With RPBE, we obtain for Sb4SeS3I4 (Pm) a direction-averaged hole mass mh (harmonic mean) of 0.836 m_0.
With DFT-PBE, we obtain for a (110) slab of ordered Ta0.75Nb0.25C (P4/mmm) (11.2 Å film) a specific surface energy of 1.53 J m-2.
With r²SCAN+rVV10, we obtain for a Mn_Cd center in cinnabar cadmium(II) telluride (P3121) (16.7% Mn) a net magnetic moment of the simulation cell (spin only) of 5 μB and a maximum local spin moment of 4.409 μB.
Calculations on a neutral Vac_S center in 2H-molybdenum(IV) sulfide (24-atom cell, S-rich) with rev-vdW-DF2 yield a defect formation enthalpy ΔHf of 3.25 eV.
Calculations on TiZrCN (P4mm) with DFT (LDA) yield a density of states within about 0.4 eV of the Fermi energy of 0.267 states/eV per atom.
With PBE+D3(BJ), we obtain for a sheet of PtS2 (P-3m1) (3 layers) an average nearest-neighbor distance of 2.393 Å, a vertical height h between the lowest and highest atoms of 11.91 Å and a mean spacing of neighbouring layers of 4.727 Å.
Calculations on a neutral La_Al center in AlLaLi2 (Fm-3m) (32-atom cell) with DFT (r2SCAN) yield a density of states within about 0.4 eV of the Fermi energy of 0.439 states/eV per atom.
Calculations on Al2Ga2GeO8 (C2/m) with DFT-PBEsol yield a B0 of 169 GPa.
With rev-vdW-DF2, we obtain for a C_N center (site 2 of 2) in BN (boron nitride) (P-6m2) (12.5% C) a lattice constant a of 2.535 Å, a c of 6.448 Å, an average distance from the dopant site to its 3 nearest neighbors of 1.497 Å and a ΔV_atom/V_atom of 1.575 %.
With PBEsol+D3, we obtain for a neutral Vac_In center in In3SrNaP4 (P-43m) (36-atom cell) a net magnetic moment of the simulation cell (spin only) of 2.934 μB and a maximum local spin moment of 0.418 μB.
Calculations on a freestanding sheet of InSbSe3 (R3m) (1 layer) with PBEsol+D3(BJ) yield a calculated VBM–CBM gap of 0.69 eV. Experiment gives bulk InSbSe3 (α, orthorhombic) a band gap of 1.1 eV.
With CHGNet 0.3.0 (machine-learned potential), we obtain for a (10-10) slab of Mg6S3Te2Se (P31m) (12.8 Å film) a specific surface energy of 0.29 J m-2.
Calculations on a freestanding sheet of Ge2SbInS5 (P3m1) (2 layers) with DFT (LDA) yield a calculated min. direct gap of 0.484 eV.
With PW91, we obtain for a (010) slab of Te2GeO6 (P21/c) (13.8 Å film) a calculated VBM–CBM gap of 2.56 eV.
Calculations on a (110) slab of zinc-blende gallium monophosphide (F-43m) (7.8 Å film) with HSE06@PBE yield a CBM depth below vacuum of 3.86 eV. In experiments on it, the electron affinity is 3.45 eV (single crystal, (110) face, cleaved surface, approximate preliminary value, photoemission).
With DFT-PBEsol, we obtain for a (11-20) slab of AlGaInP3 (P3m1) (8.0 Å film) a CBM depth below vacuum of 4.05 eV.
With r²SCAN+D3(BJ), we obtain for a (11-20) slab of CsBrF6 (cesium hexafluorobromate(V)) (R-3) (11.9 Å film) an ionization potential of 8.42 eV.
With DFT (LDA), we obtain for a neutral Sc_i center in InScSi2O7 (C2) (33-atom cell, from the pure elements) (remark: doubtful: it includes the strain energy of another functional's geometry) a defect formation enthalpy ΔHf of 0.55 eV.
With GFN1-xTB (tight binding), we obtain for Ge2CSi7 (Cm) a V/N of 19.8 Å³ per atom.
With PET-OMat-S (machine-learned potential), we obtain for a (11-20) slab of CuPt-ordered In0.5Ga0.5As (4.2 Å film) a specific surface energy of 0.38 J m-2.
With DFT-PBE, we obtain for Zn2HgCd2S5 (R3m) an elastic Debye temperature θD of 235.9 K.
With DFT-PBE, we obtain for a neutral Vac_Cs center (site 2 of 2) in PtIrCs4F12 (P-3m1) (36-atom cell) an average outward displacement of the defect's nearest neighbors of 0.102 Å and a maximum host-atom displacement Δr_max of 0.652 Å.
With GFN1-xTB (tight binding), we obtain for MoNbS2Se2 (P-6m2) a density of states within about 0.4 eV of the Fermi energy of 0.535 states/eV per atom.
Calculations on a (100) slab of ordered SnS0.5Se0.5 (Pmn21) (4.1 Å film) with vdW-DF yield a CBM depth below vacuum of 3.99 eV.